Computed values

* Cu2Ru6TaTi7 in Pmmm, middle pair: DFT (r2SCAN) shortest distance between the two Ta atoms 4.338 Å